At the DFT-HSE06 level, Ni2CoO2(BO3) (Pbam) shows a calculated direct gap Eg^dir of 3.14 eV.
According to DFT-HSE06, Ba3PbCl4F4 (P4mm) has a calculated direct gap Eg^dir of 5.62 eV, a calculated electronic band gap Eg with SOC included of 4.93 eV and a calculated min. direct gap (incl. SOC) of 4.96 eV.
At the r2SCAN+rVV10 level, NaAg2BiI6 (R3) shows a calculated direct gap Eg^dir of 2.01 eV and a calculated electronic band gap Eg with SOC included of 1.25 eV.
At the DFT-HSE06 level, Rb2CaFeF6 (I4/mmm) shows a calculated direct gap Eg^dir of 4.17 eV.
According to DFT-HSE06, Sr4GeAs4 (P-43n) has a calculated direct gap Eg^dir of 1.41 eV and a calculated electronic band gap Eg with SOC included of 1.32 eV.
According to r2SCAN+U+rVV10, Na2HgMnBr6 (R3) has a calculated direct gap Eg^dir of 1.76 eV and a calculated electronic band gap Eg with SOC included of 1.74 eV.
According to r2SCAN+rVV10, C14H16CdCl4N2 (P21/c) has a calculated direct gap Eg^dir of 2.78 eV.
According to DFT-HSE06, KBeCrO3 (P2_1/m) has a calculated direct gap Eg^dir of 4.87 eV.